First-principles data

| crystal | method | remark | nearest-neighbor Al–Mo distance in charge state -1 [angstrom] | Bader charge of Al for the defect in charge state -1 [e] |
|---|---|---|---|---|
| Al substitutional at the Te site of freestanding single-layer 2H-MoTe2 | HSE06 | such sites, shapes and spins missed their lab check | 2.54 | 1.43 |